Computed values

Crystal	Space group	Functional	E$_{form}$ [eV/atom]
Ba$_{3}$SrCa$_{2}$	P4/mmm	WC	0.01